First-principles data

With r2SCAN, we obtain for RbBa2Nb3O10 [Amm2, No. 38] a volumetric mass density of 5.43 g cm⁻³, a formation energy ΔE_cp relative to the most competing phases of 39 meV/atom and a cohesive energy of the solid of 6.29 eV atom⁻¹.
With HSE06, we obtain for KGaSn2Se6 [P1, No. 1] a theoretical VBM–CBM gap of 2.10 eV.
With r2SCAN, we obtain for Ge2O3 [R-3] a mean atomic volume of 13.9 Å³ per atom.
With r2SCAN, we obtain for FeAlF6 [Fm-3m] a volumetric mass density of 3.15 g cm⁻³, a formation energy ΔE_cp relative to the most competing phases of 32 meV/atom and a cohesive energy of the solid of 4.91 eV atom⁻¹.
With r2SCAN, we obtain for Na2RuSbO6 [R-3] a net magnetization of 0.00 μB per atom.
Calculations on LiNbWO6 [P-421m] with PBE yield a theoretical minimum direct band gap of 2.47 eV.
Calculations on LiErS2 [R-3m, No. 166] with r2SCAN yield a mean atomic volume of 19.9 Å³ per atom.
With r²SCAN+U, we obtain for CsCrF3 [I4/mcm, No. 140] a maximum local magnetic moment of 3.07 μ_B and a lowest energy among non-FM spin configurations, referenced to FM of -7 meV per magnetic atom.
Calculations on V6ReIr [Pm-3, No. 200] with r2SCAN yield a volumetric mass density of 10.47 g cm⁻³, a formation energy ΔE_cp relative to the most competing phases of 33 meV/atom, a cohesive energy of the solid of 5.74 eV atom⁻¹ and a DOS(E_F) of 0.83 per eV per atom.
With r2SCAN, we obtain for CrThS3 [Pnma, No. 62] a maximum local magnetic moment of 3.30 μ_B, a net magnetization of 0.00 T and a lowest energy among non-FM spin configurations, referenced to FM of -8 meV per magnetic atom.
Calculations on IrSbP [P21/c] with mBJ yield a theoretical mBJ band gap indirectness (E_dir − E_g) of 0.05 eV.
With PBE, we obtain for LiCeMg [P63/mmc, No. 194] a formation energy of 0.07 eV atom⁻¹.
With PBE, we obtain for Cr2F5 [Fmmm] a net magnetization of 0.00 μB per atom.
Calculations on LuCuTe2 [P3m1, No. 156] with r²SCAN+rVV10 yield a volumetric mass density of 7.63 g cm⁻³, a formation energy ΔE_cp relative to the most competing phases of 37 meV/atom and a cohesive energy of the solid of 4.39 eV atom⁻¹.
Calculations on Li3Zn2Sn4 [P63/mmc, No. 194] with r2SCAN yield a volumetric mass density of 5.34 g cm⁻³, a cohesive energy of the solid of 2.58 eV atom⁻¹ and a DOS(E_F) of 0.20 per eV per atom.
With r²SCAN+rVV10, we obtain for Pb6MgGe7O21 [R-3, No. 148] a bulk modulus B_0 of 51 GPa.